DFT results

* Ga2SeS (C2/m): PBE+D3(BJ) mean spacing of the layers 7.889 Å
* PbGeS3 (P21/c, #14): rev-vdW-DF2 mean spacing of the layers 6.981 Å
* WMoTe4 (Cm, #8): PBE+D3(BJ) mean spacing of the layers 6.862 Å
* W2Se3S (Cm, #8): PBE+D3(BJ) mean spacing of the layers 6.337 Å
* HfZrSe2Te2 (P2/m, #10): r²SCAN+D3(BJ) mean spacing of the layers 6.572 Å
* SnSSe (Cm, #8): PBE+D3(BJ) mean spacing of the layers 5.921 Å
* Ga3TeSe2 (Cm): PBE+D3(BJ) mean spacing of the layers 8.100 Å
* SnPtSe4 (P21/m, #11): rev-vdW-DF2 mean spacing of the layers 5.667 Å
* BiBr3 (C2/m, #12): r²SCAN+D3(BJ) mean spacing of the layers 6.434 Å
* ZrSeS2 (Pm, #6): r²SCAN+D3(BJ) mean spacing of the layers 9.172 Å
* ZrTiSe4 (P2/m): PBE+D3(BJ) mean spacing of the layers 5.911 Å
* HfPtS4 (P2/m, #10): PBE+D3(BJ) mean spacing of the layers 5.629 Å